Simulation summary

KInCl2F2 (No. 123)
functional: r2SCAN shifted to the HSE06 gap
no(589 nm): 1.55
refractive index n in the crystallographic c direction at λ = 589 nm: 1.66

C15H16O2 (No. 4)
functional: r2SCAN+rVV10 shifted to the HSE06 gap
refractive index at 24° from [001] at a wavelength of 589 nm: 1.67
index of refraction at 589 nm along a principal axis tilted 38° from a: 1.70
refractive index along the b axis at 589 nm: 1.71

C14H8Ag2N8 (P-1)
functional: r2SCAN+rVV10 shifted to the HSE06 gap
n (λ = 589 nm, E at 30° to b): 1.66
index of refraction at 589 nm along a principal axis tilted 31° from a: 1.87
refractive index at 20° from [001] at a wavelength of 589 nm: 2.35

Y3IrO7 (No. 11)
functional: r2SCAN shifted to the HSE06 gap
refractive index along the b axis at 589 nm: 1.84
refractive index at 8° from [001] at a wavelength of 589 nm: 2.33
refractive index at 589 nm nearly normal to the bc plane: 2.74

C7H11Cl4N2Sb (No. 15)
functional: r2SCAN+rVV10 shifted to the HSE06 gap
refractive index at 18° from [001] at a wavelength of 589 nm: 1.85
index of refraction at 589 nm along a principal axis tilted 15° from a: 1.93
refractive index along the b axis at 589 nm: 2.05

CsHg2VBr8 (P-1)
functional: r2SCAN+rVV10 shifted to the HSE06 gap
n (λ = 589 nm, E at 27° to b): 1.95
index of refraction at 589 nm along a principal axis tilted 34° from a: 2.01
refractive index at 54° from [001] at a wavelength of 589 nm: 2.14

K2TlCeCl6 (No. 14)
functional: r2SCAN+U shifted to the HSE06 gap
refractive index at 14° from [001] at a wavelength of 589 nm: 1.62
index of refraction at 589 nm along a principal axis tilted 19° from a: 1.63
refractive index along the b axis at 589 nm: 1.63

C6H6CuIN2O (No. 14)
functional: r2SCAN+rVV10 shifted to the HSE06 gap
refractive index along the b axis at 589 nm: 1.93
index of refraction at 589 nm along a principal axis tilted 27° from a: 2.17
refractive index at 44° from [001] at a wavelength of 589 nm: 2.32

RbAgPuCl6 (No. 163)
functional: r2SCAN+rVV10 shifted to the HSE06 gap
no(589 nm): 1.96
refractive index n in the crystallographic c direction at λ = 589 nm: 1.77

C14H10O2 (No. 2)
functional: r2SCAN+rVV10 shifted to the HSE06 gap
refractive index at 589 nm nearly normal to the bc plane: 1.57
n (λ = 589 nm, E at 55° to b): 2.18
refractive index at 34° from [001] at a wavelength of 589 nm: 2.21

Cu2MgS2 (No. 164)
functional: r2SCAN shifted to the HSE06 gap
no(589 nm): 2.83
refractive index n in the crystallographic c direction at λ = 589 nm: 2.96

CsTlPb2Cl6 (No. 38)
functional: r2SCAN+rVV10 shifted to the HSE06 gap
na(589 nm): 2.07
refractive index along the b axis at 589 nm: 2.02
refractive index n in the crystallographic c direction at λ = 589 nm: 2.05

Ba2PbNpO6 (No. 12)
functional: r2SCAN shifted to the HSE06 gap
refractive index at 589 nm nearly normal to the bc plane: 2.36
refractive index along the b axis at 589 nm: 2.37
refractive index at 5° from [001] at a wavelength of 589 nm: 2.39

C18H12CrN3O2 (No. 2)
functional: r2SCAN+rVV10 shifted to the HSE06 gap
index of refraction at 589 nm along a principal axis tilted 24° from a: 1.83
n (λ = 589 nm, E at 14° to b): 2.27
refractive index at 21° from [001] at a wavelength of 589 nm: 2.28

La4TiO4Se4 (C2/m)
functional: r2SCAN shifted to the HSE06 gap
refractive index n in the crystallographic c direction at λ = 589 nm: 2.46
refractive index at 589 nm normal to the bc plane: 2.55
refractive index along the b axis at 589 nm: 3.82

MgMnF4 (No. 65)
functional: r2SCAN+U shifted to the HSE06 gap
na(589 nm): 1.44
refractive index along the b axis at 589 nm: 1.43
refractive index n in the crystallographic c direction at λ = 589 nm: 1.45
measured: MgMnF4 (phase not stated): refractive index 1.42 (at 589 nm, middle principal value)

C18H28Br2O2 (No. 2)
functional: r2SCAN+rVV10 shifted to the HSE06 gap
n (λ = 589 nm, E at 27° to b): 1.58
index of refraction at 589 nm along a principal axis tilted 46° from a: 1.74
refractive index at 13° from [001] at a wavelength of 589 nm: 1.84

K3SbCl7 (No. 8)
functional: r2SCAN+rVV10 shifted to the HSE06 gap
refractive index at 33° from [001] at a wavelength of 589 nm: 0.89
n (λ = 589 nm, E at 10° to b): 1.67
index of refraction at 589 nm along a principal axis tilted 49° from a: 1.77

BiSeBr (No. 186)
functional: r2SCAN shifted to the HSE06 gap+SOC
no(589 nm): 3.76
refractive index n in the crystallographic c direction at λ = 589 nm: 3.25

WMoSe2S2 (No. 187)
functional: r2SCAN+rVV10 shifted to the HSE06 gap
no(589 nm): 5.05
refractive index n in the crystallographic c direction at λ = 589 nm: 3.22

InSbSeS2 (No. 11)
functional: r2SCAN+rVV10 shifted to the HSE06 gap
index of refraction at 589 nm almost perpendicular to the ab-plane: 3.61
index of refraction at 589 nm along a principal axis tilted 4° from a: 3.82
refractive index along the b axis at 589 nm: 4.88

BaMgBe2F8 (No. 12)
functional: r2SCAN shifted to the HSE06 gap
na(589 nm): 1.38
refractive index along the b axis at 589 nm: 1.39
refractive index along c* at a wavelength of 589 nm: 1.40

Cs2TiI5Br (No. 107)
functional: r2SCAN+rVV10 shifted to the HSE06 gap
no(589 nm): 3.12
refractive index n in the crystallographic c direction at λ = 589 nm: 2.61

Ra3Ti2O7 (No. 139)
functional: r2SCAN shifted to the HSE06 gap
no(589 nm): 2.26
refractive index n in the crystallographic c direction at λ = 589 nm: 2.31